First-principles data

S diffusion along the Σ3 (111)[1-10] symmetric tilt grain boundary in fcc Cu; PBEsol (remark: the same calculation in r2SCAN missed its lab check); energy of the substitutional S above the most stable state of S there 0.00 eV; energy of the pair of substitutional S and a vacancy on Cu sites above the most stable state of S there 0.86 eV; energy of the S interstitial or interstitialcy above the most stable state of S there 1.98 eV